DFT results

| crystal | symmetry | functional | computed bandgap energy [eV] |
|---|---|---|---|
| LuMoO7I | P3 | HSE | 5.76 |